Computed values

TaMoSe4 in P-6m2, neutral Mo-on-Ta antisite, 24-atom cell, from the pure elements | rev-vdW-DF2 (remark: doubtful: it includes the strain energy of another functional's geometry) | formation energy: 0.4 eV
GaYSc2N4 in Pmmm, neutral V_Ga, 32-atom cell, from the pure elements | PBEsol | formation energy: 5.8 eV
WC in R3m, neutral V_C (site 1 of 2), 28-atom cell, C-rich | rev-vdW-DF2 | formation energy: 0.0 eV
CdBe5O6 in Cm, neutral V_O (site 5 of 6), 36-atom cell, from the pure elements | LDA | formation energy: 6.3 eV
C49 TiSi2 in Cmcm, neutral Ti vacancy, 30-atom cell, Si-rich | PET-OMAD-S (machine-learned potential) | formation energy: 0.9 eV
HfPtSi2 in Pmn21, neutral Si-on-Pt antisite, 32-atom cell, from the pure elements | r2SCAN (remark: doubtful: it includes the strain energy of another functional's geometry) | formation energy: 2.8 eV
ordered NbAs0.5P0.5 in Imm2, neutral Cu_i, 36-atom cell, from the pure elements | PET-OMat-S (machine-learned potential) | formation energy: 1.9 eV
Al2InP2As in P3m1, neutral In_As, 54-atom cell, from the pure elements | PBEsol (remark: doubtful) | formation energy: 3.2 eV
MnRbSb in P4/nmm, neutral V_Rb, under -1.5% of biaxial strain in the (001) plane (on the ordered crystal's own axes), 24-atom cell, from the pure elements | r²SCAN+rVV10 (remark: doubtful: it includes the strain energy of another functional's geometry) | formation energy: 1.4 eV
ordered Si0.5Ge2.5N4 in Pm, neutral V_N (site 1 of 8), 28-atom cell, from the pure elements | PBE | formation energy: 3.1 eV
Zn2SiGeAs4 in I-4, neutral Si_Ge, 40-atom cell, from the pure elements | revPBE+D3(BJ) (remark: doubtful: it includes the strain energy of another functional's geometry) | formation energy: -0.1 eV
SnGe4Se2Te3 in Cm, neutral H interstitial, 30-atom cell, from the pure elements | r2SCAN | formation energy: 1.5 eV
CdMg3O4 in Pm, neutral O vacancy (site 3 of 4), 32-atom cell, from the pure elements | MACE-MPA-0 (machine-learned potential) | formation energy: 5.0 eV
ZnMg2O3 in P-3m1, neutral V_Mg (site 1 of 2), 48-atom cell, from the pure elements | MACE-MPA-0 (machine-learned potential) | formation energy: 5.3 eV
InCdScO4 in R3m, neutral V_Cd, 49-atom cell, from the pure elements | SevenNet-l3i5 (machine-learned potential) | formation energy: 3.7 eV
AlInMgO4 in Imma, neutral V_Mg, 28-atom cell, from the pure elements | SevenNet-l3i5 (machine-learned potential) | formation energy: 8.0 eV
Mo4S5Se3 in Pm, neutral H interstitial, 24-atom cell, from the pure elements | vdW-DF-cx (remark: doubtful: it includes the strain energy of another functional's geometry) | formation energy: 1.3 eV
GaInAsSb in P3m1, neutral In_Ga, 36-atom cell, from the pure elements | PBE (remark: doubtful: it includes the strain energy of another functional's geometry) | formation energy: 0.4 eV
ordered WS0.5Se1.5 in P3m1, neutral Se_S, 24-atom cell, from the pure elements | r2SCAN (remark: doubtful: it includes the strain energy of another functional's geometry) | formation energy: 0.5 eV
NiAs-type BiNi in P63/mmc, neutral V_Ni, 32-atom cell, Ni-rich | PBEsol | formation energy: 0.2 eV
SnSSe in P3m1, neutral V_Se (site 1 of 4), 36-atom cell, from the pure elements | PBE+D3(BJ) | formation energy: 1.3 eV
ZrSiS in P4/nmm, neutral Si vacancy, under -2.4% of biaxial strain in the (001) plane, 24-atom cell, from the pure elements | LAK (remark: doubtful: it includes the strain energy of another functional's geometry) | formation energy: 1.7 eV
YSc2N3 in P-3m1, neutral Y-on-Sc antisite (site 2 of 3), 36-atom cell, from the pure elements | PBE | formation energy: 0.7 eV
spinel Ge3N4, neutral V_N, 28-atom cell, Ge-rich | PBE+D3 (remark: doubtful: it includes the strain energy of another functional's geometry) | formation energy: 2.3 eV